Within LAK on r2SCAN geometries, an O atom (bonded to 1 In, 1 Ga and 1 Zn; 3.92 Å from the defect) at interstitial H (charge +1; as a hydroxyl; nearest metals Ga at 2.5 Å, Ga at 2.7 Å, In at 2.8 Å, Ga at 3.3 Å and Ga at 3.9 Å) in a-InGaZnO4 at a low density of 4.75 g/cm³ (remark: such values missed their lab check; a learned potential made the glass; includes a lasting rearrangement of the glass) is found to have a ¹⁷O NMR quadrupolar coupling parameter C_Q of 5.86 MHz. Within LAK on r2SCAN geometries, an O atom (neighbours Zn at 1.92 Å (which has 4 O), Zn at 2.01 Å (3 O), Zn at 2.07 Å (4 O), Zn at 2.14 Å (4 O); 2.5 Å from the defect) at an O vacancy holding one H (charge +1; as H on metal; the missing O was bonded to 1 In and 3 Zn; nearest metals Zn at 1.8 Å, In at 2.1 Å, Zn at 2.3 Å, Zn at 2.5 Å and Zn at 3.6 Å) in amorphous InGaZnO_x (In/Ga/Zn molar ratio 1/1/2) (remark: such values missed their lab check; a learned potential made the glass; the sign means little, as η is near 1) is found to have a ¹⁷O NMR quadrupolar coupling parameter C_Q of 1.68 MHz and a quadrupole asymmetry parameter η of 0.95. Within LAK on r2SCAN geometries, an O atom (bonded to 2 In and 1 Ga; 3.29 Å from the defect) at an O vacancy holding two H (charge +2; as one H on metal and a hydroxyl; the missing O was bonded to 2 In and 1 Ga; nearest metals Ga at 1.9 Å, In at 2.3 Å, In at 2.3 Å, Ga at 3.6 Å and In at 3.7 Å) in amorphous In-Ga oxide (In:Ga = 1:1) (remark: such values missed their lab check; a learned potential made the glass) is found to have a ¹⁷O NMR quadrupolar coupling parameter C_Q of 3.51 MHz. Within HSE06 on r2SCAN geometries, an O atom (bonded to 1 In and 2 Zn; 2.87 Å from the defect) at an O vacancy holding two H (charge +2; as one H on metal and a hydroxyl; the missing O was bonded to 1 In and 2 Zn; nearest metals Zn at 1.9 Å, In at 2.2 Å, Zn at 2.4 Å, In at 3.1 Å and Zn at 3.6 Å) in amorphous InGaZnO_x (In/Ga/Zn molar ratio 2/1/3) (remark: such values missed their lab check; a learned potential made the glass; the sign means little, as η is near 1) is found to have a ¹⁷O NMR quadrupolar coupling parameter C_Q of 2.35 MHz. Within LAK on r2SCAN geometries, an O atom (bonded to 2 In and 1 Ga; 3.86 Å from the defect) at interstitial H (charge -1; as H on metal; nearest metals In at 1.9 Å, In at 2.2 Å, In at 2.5 Å, In at 3.4 Å and In at 3.6 Å) in amorphous InGaZnO_x (In/Ga/Zn molar ratio 10/1/1) (remark: such values missed their lab check; a learned potential made the glass; usually not the lowest form at this charge; includes a lasting rearrangement of the glass) is found to have a ¹⁷O NMR quadrupolar coupling parameter C_Q of 5.18 MHz. Within LAK on r2SCAN geometries, an O atom (bonded to 1 Ga and 3 Zn; 2.84 Å from the defect) at an O vacancy (charge 0; the missing O was bonded to 1 In, 2 Ga and 1 Zn; nearest metals Ga at 1.6 Å, Ga at 1.7 Å, Zn at 1.8 Å, In at 2.8 Å and Ga at 3.2 Å) in amorphous InGaZnO_x (In/Ga/Zn molar ratio 1/3/6) (remark: such values missed their lab check; a learned potential made the glass) is found to have a ¹⁷O NMR quadrupolar coupling parameter C_Q of -2.59 MHz. An O atom (bonded to 2 Ga and 1 Zn at 1.84 to 2.03 Å) (the lower in coupling of 2 such) in amorphous gallium zinc oxide with an atomic Ga:Zn ratio of 5:1 (pristine structure from quench run 2) was studied in r2SCAN with semicore states (remark: such values missed their lab check; a learned potential made the glass; the sign means little, as η is near 1), where its ¹⁷O NMR quadrupolar coupling parameter C_Q equals -5.33 MHz. Within r2SCAN meta-GGA, an O atom (bonded to 3 In and 1 Zn; 3.78 Å from the defect) at interstitial H (charge -1; as H on metal; nearest metals In at 1.8 Å, In at 2.0 Å, In at 2.9 Å, In at 2.9 Å and In at 3.0 Å) in amorphous indium zinc oxide with an atomic In:Zn ratio of 1:1 (remark: such values missed their lab check; a learned potential made the glass; usually not the lowest form at this charge) is found to have a ¹⁷O NMR quadrupolar coupling parameter C_Q of 2.30 MHz and a quadrupole asymmetry parameter η of 0.74. Within HSE06 on r2SCAN geometries, an O atom (bonded to 3 Ga; to 2 Ga and 1 Zn without the defect; 1.64 Å from the defect) at an O vacancy (charge +2; the missing O was bonded to 3 Ga; nearest metals Ga at 1.7 Å, Ga at 1.9 Å, Zn at 3.1 Å, Zn at 3.3 Å and Ga at 3.4 Å) in amorphous InGaZnO_x (In/Ga/Zn molar ratio 1/3/2) (remark: such values missed their lab check; a learned potential made the glass; includes a lasting rearrangement of the glass) is found to have a ¹⁷O NMR quadrupolar coupling parameter C_Q of 6.37 MHz. An O atom (bonded to 3 In and 1 Ga at 2.04 to 2.24 Å) in amorphous indium gallium oxide with an atomic In:Ga ratio of 2:1 (pristine structure from quench run 2) was studied in HSE06 on r2SCAN geometries (remark: such values missed their lab check; a learned potential made the glass; the sign means little, as η is near 1), where its ¹⁷O NMR quadrupolar coupling parameter C_Q equals 2.39 MHz. Within LAK on r2SCAN geometries, an O atom (bonded to 1 In, 2 Ga and 1 Zn; 2.62 Å from the defect) at an O vacancy holding two H (charge +2; as one H on metal and a hydroxyl; the missing O was bonded to 2 In, 1 Ga and 1 Zn; nearest metals Zn at 2.0 Å, Ga at 2.1 Å, In at 2.5 Å, In at 2.9 Å and Ga at 3.2 Å) in amorphous InGaZnO_x (In/Ga/Zn molar ratio 1/2/1) (remark: such values missed their lab check; a learned potential made the glass) is found to have a ¹⁷O NMR quadrupolar coupling parameter C_Q of 2.83 MHz. Within r2SCAN with semicore states, an O atom (bonded to 4 Ga at 1.95 to 2.08 Å) in amorphous InGaZnO_x (In/Ga/Zn molar ratio 1/4/1) (pristine structure from quench run 2) (remark: such values missed their lab check; a learned potential made the glass) is found to have a ¹⁷O NMR quadrupolar coupling parameter C_Q of 2.44 MHz. An O atom (bonded to 2 In and 1 Ga; 3.80 Å from the defect) at interstitial H (charge -1; as a hydroxyl; nearest metals Zn at 2.3 Å, Ga at 2.4 Å, Ga at 2.4 Å, In at 2.8 Å and In at 2.9 Å) in amorphous InGaZnO_x (In/Ga/Zn molar ratio 2/2/1) was studied in HSE06 on r2SCAN geometries (remark: such values missed their lab check; a learned potential made the glass; it may ionize in a larger cell; metals trap two of the electrons, and in HSE06 such forms are almost never as stable as charge +1), where its ¹⁷O NMR quadrupolar coupling parameter C_Q equals 5.53 MHz. An O atom (bonded to 1 In, 1 Ga and 1 Zn; 2.65 Å from the defect) at an O vacancy holding two H (charge +2; as one H on metal and a hydroxyl; the missing O was bonded to 2 In and 2 Zn; nearest metals Zn at 1.9 Å, In at 2.2 Å, In at 2.2 Å, Zn at 2.6 Å and Zn at 3.5 Å) in amorphous InGaZnO_x (In/Ga/Zn molar ratio 2/1/1) was studied in HSE06 on r2SCAN geometries (remark: such values missed their lab check; a learned potential made the glass), where its ¹⁷O NMR quadrupolar coupling parameter C_Q equals 4.93 MHz. Within r2SCAN meta-GGA, an O atom (bonded to 2 In and 1 Zn; 3.48 Å from the defect) at an O vacancy (charge +2; the missing O was bonded to 2 In and 2 Zn; nearest metals In at 2.4 Å, Zn at 2.7 Å, In at 2.8 Å, Zn at 3.2 Å and In at 3.6 Å) in amorphous InGaZnO_x (In/Ga/Zn molar ratio 2/1/2) (remark: such values missed their lab check; a learned potential made the glass; includes a lasting rearrangement of the glass) is found to have a ¹⁷O NMR quadrupolar coupling parameter C_Q of -4.30 MHz and a quadrupole asymmetry parameter η of 0.68. An O atom (bonded to 2 In and 1 Zn; 3.47 Å from the defect) at an O vacancy holding one H (charge -1; as H on metal; the missing O was bonded to 2 In and 1 Zn; nearest metals In at 1.6 Å, In at 2.1 Å, In at 2.2 Å, Zn at 2.6 Å and Zn at 3.1 Å) in amorphous In-Ga-Zn oxide (In:Ga:Zn = 3:1:1) was studied in LAK on r2SCAN geometries (remark: such values missed their lab check; a learned potential made the glass; it may ionize in a larger cell; metals trap two of the electrons, and in HSE06 such forms are almost never as stable as charge +1; the sign means little, as η is near 1), where its ¹⁷O NMR quadrupolar coupling parameter C_Q equals 3.40 MHz. Within HSE06 on r2SCAN geometries, an O atom (bonded to 2 In and 1 Ga; to 1 In and 2 Ga without the defect; 1.60 Å from the defect) at an O vacancy (charge +2; the missing O was bonded to 3 In and 1 Ga; nearest metals In at 2.0 Å, In at 2.4 Å, In at 2.7 Å, Ga at 2.9 Å and In at 3.2 Å) in amorphous In-Ga-Zn oxide (In:Ga:Zn = 4:2:3) (remark: such values missed their lab check; a learned potential made the glass) is found to have a ¹⁷O NMR quadrupolar coupling parameter C_Q of 5.13 MHz. Within r2SCAN meta-GGA, an O atom (neighbours Zn at 2.01 Å (which has 5 O), In at 2.17 Å (5 O), In at 2.23 Å (6 O), In at 2.31 Å (6 O); 3.99 Å from the defect) at interstitial H (charge -1; as H on metal; nearest metals In at 2.0 Å, In at 2.0 Å, In at 2.7 Å, In at 3.1 Å and In at 3.2 Å) in amorphous indium zinc oxide with an atomic In:Zn ratio of 5:1 (remark: such values missed their lab check; a learned potential made the glass; usually not the lowest form at this charge; includes a lasting rearrangement of the glass) is found to have a ¹⁷O NMR quadrupolar coupling parameter C_Q of -2.60 MHz and a quadrupole asymmetry parameter η of 0.77. Within HSE06 on r2SCAN geometries, an O atom (bonded to 1 In and 2 Ga; 3.50 Å from the defect) at an O vacancy holding one H (charge -1; as H on metal; the missing O was bonded to 2 In and 1 Ga; nearest metals Ga at 1.8 Å, In at 2.2 Å, In at 2.2 Å, Ga at 3.4 Å and In at 3.5 Å) in amorphous InGaZnO_x (In/Ga/Zn molar ratio 2/3/1) (remark: such values missed their lab check; a learned potential made the glass; it may ionize in a larger cell; metals trap two of the electrons, and in HSE06 such forms are almost never as stable as charge +1; includes a lasting rearrangement of the glass) is found to have a ¹⁷O NMR quadrupolar coupling parameter C_Q of 5.96 MHz. An O atom (bonded to 2 In and 1 Ga at 1.85 to 2.07 Å) in amorphous InGaZnO_x (In/Ga/Zn molar ratio 3/1/2) (pristine structure from quench run 5) was studied in LAK on r2SCAN geometries (remark: such values missed their lab check; a learned potential made the glass), where its ¹⁷O NMR quadrupolar coupling parameter C_Q equals 4.23 MHz. An O atom (bonded to 3 In at 2.05 to 2.13 Å) in amorphous In-Zn oxide (In:Zn = 2:1) (defect-free, quenched sample 1) was studied in LAK on r2SCAN geometries (remark: such values missed their lab check; a learned potential made the glass), where its ¹⁷O NMR quadrupolar coupling parameter C_Q equals 5.15 MHz. Within LAK on r2SCAN geometries, an O atom (bonded to 3 In and 1 Ga; 3.29 Å from the defect) at interstitial H (charge +1; as a hydroxyl; nearest metals In at 2.5 Å, In at 2.7 Å, In at 2.7 Å, In at 2.9 Å and Ga at 2.9 Å) in amorphous InGaZnO_x (In/Ga/Zn molar ratio 3/2/1) (remark: such values missed their lab check; a learned potential made the glass) is found to have a ¹⁷O NMR quadrupolar coupling parameter C_Q of -3.11 MHz. An O atom (bonded to 1 In and 3 Zn at 1.96 to 2.15 Å) in amorphous InGaZnO_x (In/Ga/Zn molar ratio 5/1/6) (pristine structure from quench run 4) was studied in r2SCAN with semicore states (remark: such values missed their lab check; a learned potential made the glass), where its ¹⁷O NMR quadrupolar coupling parameter C_Q equals -2.47 MHz. Within r2SCAN meta-GGA, an O atom (bonded to 1 Ga and 3 Zn; 2.86 Å from the defect) at an O vacancy (charge 0; the missing O was bonded to 1 Ga and 2 Zn; nearest metals Ga at 1.5 Å, Zn at 1.6 Å, Zn at 2.0 Å, Ga at 3.1 Å and Zn at 3.6 Å) in amorphous gallium zinc oxide with an atomic Ga:Zn ratio of 1:2 (remark: such values missed their lab check; a learned potential made the glass) is found to have a ¹⁷O NMR quadrupolar coupling parameter C_Q of -2.21 MHz and a quadrupole asymmetry parameter η of 0.57.